First-principles data

Calculations on CuAl2-type Ta2Ni (I4/mcm) (+1.5% biaxial strain in the (001) plane) with PBEsol yield a lowest zone-centre optic mode frequency (negative when imaginary) of 72.80 cm⁻¹. With r2SCAN+D3(BJ), we obtain for orthorhombic Ga3BP4 (Pmm2, No. 25) (remark: doubtful: it includes the strain energy of another functional's geometry) a formation energy from the elements of -0.4 eV/atom. Calculations on rhombohedral BaSrAuGa (R3m, No. 160) (cell parameters taken from BaSrIrGa) with HSEsol yield a calculated VBM–CBM gap of 0.0 eV. Calculations on Ca8Cu3Ag (P422) with r2SCAN (remark: doubtful) yield a density of electronic states g(E) within roughly 0.4 eV on either side of the Fermi level of 0.738 states/eV per atom. Calculations on monoclinic ordered Cd0.75Zn0.25Se0.25Te0.75 (Cm, No. 8) with MACE-MPA-0 (machine-learned potential) yield a formation energy from the elements of -0.5 eV/atom. Calculations on orthorhombic Ga2PN (Pmc2_1, No. 26) with GW (G0W0 from r2SCAN) yield a calculated VBM–CBM gap of 1.1 eV. Calculations on monoclinic NaPSe3 (C2/m, No. 12) with PBEsol yield a formation energy from the elements of -0.4 eV/atom. Calculations on SnZn3SSe3 (P3m1) with HSE06 yield a calculated E_g^dir of 1.617 eV. Calculations on rhombohedral ordered Ge0.125Si0.875 (R3, No. 146) (cell parameters taken from SnSi7) with PBEsol yield a density of electronic states g(E) within roughly 0.2 eV on either side of the Fermi level of 0.147 states/eV per atom. Calculations on Hf3SnO8 (P-43m) with r2SCAN (remark: without LO-TO splitting) yield a highest phonon wavenumber at q = 0 (without LO–TO splitting) of 740 cm⁻¹. With SevenNet-0+D3(BJ) (machine-learned potential), we obtain for monoclinic SrTiF5 (C2/c, No. 15) an average volume per atom of 17 Å3/atom. Calculations on orthorhombic Pb2ZnS3 (Immm, No. 71) with r2SCAN yield an average electron effective mass of 0.25 m0.